PBEsol predicts that La1 O8 Si2 Ta1 (I4̄) has a bulk modulus B_0 of 212 GPa.
LDA gives Mo1 Pt1 Ru1 W1 (Pmmm) an average DOS within approximately ±0.2 eV of the Fermi level of 0.564 states/eV per atom and a mean Fermi speed of 5.900 10⁵ m/s.
HSE06+D3(BJ) predicts that NbOIBr (P1) has a bulk modulus B_0 of 34 GPa.
PBEsol gives Mn1 Ni1 Rh1 Ta1 (I4̄m2) a volume per atom of 13 Å^3/atom.